| crystal | space group | system | method | volume [Å^3/atom] |
|---|---|---|---|---|
| ordered Mg0.5Cd0.5O | R-3m | -1% biaxial strain in the (0001) plane | mBEEF | 11 |
| V5Ag intermetallic | Cmmm | - | optB88-vdW | 14 |
| In4N3Sb | Pm | - | GGA-PBEsol | 19 |
| ordered SnSe0.75Te0.25 | R-3m | -0.75% biaxial strain in the (0001) plane | PET-OMat-S (machine-learned potential) | 29 |
| ordered Mg0.5Zn0.5O | Pmmn | +1% biaxial strain in the (100) plane | rigid-ion Morse (force field) | 9 |
| Y2AsO2 | I4/mmm | - | MACE-MPA-0 (machine-learned potential) | 18 |
| copper tantalum oxide CuTaO3 | C2/m | - | HSE | 14 |
| Ba2CuAu intermetallic | P63/mmc | -1.5% uniaxial strain along [1-100] | HSE | 39 |